Simulation summary

crystal; case; theory; remark; result
adsorbate-free Ru (0001) facet; "C atom (bonded to H, 2 C and Co, and to Ru of the surface; one of 4 alike) of intact adsorbed CoCp2, coverage 0.99 per nm²"; r2SCAN ΔSCF on r2SCAN+rVV10 geometries; "its lab check passed, but had no case like this; may be in another magnetic state"; C 1s core-level binding energy (CLBE, Fermi-level reference, aligned to one measured peak) 284.40 eV
bare (001) surface of monoclinic HfO2; "C atom (in C5HF6O2; bonded to H and 2 C) of reacted hexafluoroacetylacetone (enol) (split into C5HF6O2 (on Hf and O) and H (on O)), coverage 0.95 per nm²"; HSE06 ΔSCF on r2SCAN+rVV10 geometries; "its lab check passed, but had no case like this; the surface is metastable, as it has a lower form; other products may be lower"; C 1s BE (vs. E_vac of the adsorbate-free surface, one-point calibration to experiment) 289.55 eV
α-cristobalite SiO2(101) with 4.9 Si-CH3 per nm²; "surface C atom (bonded to 2 H and Si, and to C of the adsorbate; 0.5 Å below the adsorbate-free surface's top heavy atom) beside reacted CF2 (turned into CHF2 (with H from the slab, on C)), coverage 0.61 per nm²"; r2SCAN ΔSCF on r2SCAN+rVV10 geometries; "its lab check passed, but had no case like this; other products may be lower"; C 1s BE (vs. E_vac of the adsorbate-free surface, one-point calibration to experiment) 289.55 eV
surface-hydroxylated (0001) α-Al2O3 (areal density of bridging OH = 15.3 nm⁻²); "C atom (in C4H10AlO4; bonded to 3 H and C; one of 2 alike) of the adsorbed product of the step O-AlMe(OiPr)* + O3 → O-Al(OiPr)(OOOMe)* (earlier: AlMe2(OiPr) monomer binds at O-H and loses Me as CH4), coverage 0.73 per nm²"; PBEsol ΔSCF on r2SCAN+rVV10 geometries; "its lab check passed, but had no case like this; the product may have lower forms"; C 1s BE (vs. E_vac of the adsorbate-free surface, one-point calibration to experiment) 289.01 eV
hydroxylated wurtzite ZnO(10-10) slab with surface densities of 3.0 terminal OH, 3.0 bridging OH and 3.0 H2O per nm²; "C atom (in C2H3O2; bonded to 3 H and C) of reacted acetic acid (split into C2H3O2 (on Zn) and H (on O)), coverage 0.75 per nm²"; PBEsol ΔSCF on r2SCAN+rVV10 geometries; other products may be lower; C 1s BE (vs. E_vac of the adsorbate-free surface, one-point calibration to experiment) 290.07 eV
adsorbate-free Cu (111) facet; C atom (bonded to O and Co) of intact adsorbed Co(CO)3(NO), coverage 1.14 per nm²; RPBE ΔSCF on r2SCAN+rVV10 geometries; its lab check passed, but had no case like this; C 1s core-level binding energy (CLBE, Fermi-level reference, aligned to one measured peak) 286.11 eV